First-principles data

- KEuSiS4 [P21]: DFT-PBE net magnetic moment 0.86 μB per atom
- TiNbRu₂ [P4/mmm]: DFT-PBE density 9.28 g/cm³, cohesive energy 6.91 eV/atom, states at Fermi level 1.00 per eV per atom